{"formula": "a free-standing (101) film of 3 cation layers cut from tetragonal (P42/nmc) HfO2", "case": "indexed on a 3.6 × 3.6 × 5.2 Å cell, with 4 × (O replaced by 2 F) on each face per 45 Å² cell", "xc": "r2SCAN on r2SCAN+rVV10 geometries", "remark": "not checked against measurements; the bare film is only metastable; it may have no barrier to the lower form; only metastable", "energy change from the bare film (per O replaced by 2 F, taking up HF and giving off H2O, negative if favorable) [eV]": -1.460}
{"formula": "unsupported (101) nanosheet comprising 4 cationic layers of orthorhombic Pca21-ZrO2", "case": "polar along c, 1×2 lateral cell, O²⁻ excess on the positive face and equal deficit on the negative face, each 1 per 74 Å²", "xc": "one-shot HSE06 on r2SCAN+rVV10 orbitals and geometries", "remark": "not checked against measurements; the bare film is only metastable; it may have no barrier to the lower form; only metastable", "energy change from the bare film (per pair of charges put on the faces, negative if favorable) [eV]": -0.321, "change in ionisation energy from the bare film (from the bulk band edge, mean of both faces) [eV]": 0.53}
{"formula": "unsupported (001) nanosheet comprising 6 cationic layers of orthorhombic Pca21-Hf0.5Zr0.5O2", "case": "polar axis c, Hf and Zr in alternate planes, with 2 × (O replaced by NH) on each face per 26 Å² cell, faces named by its polarization as cut", "xc": "HSE06 on r2SCAN+rVV10 geometries", "remark": "not checked against measurements; the film left that phase as it relaxed, and what it became depends on the search; rough, as the bare film leaves this phase", "energy change from the bare film (per O replaced by NH, taking up NH3 and giving off H2O, negative if favorable) [eV]": 0.993}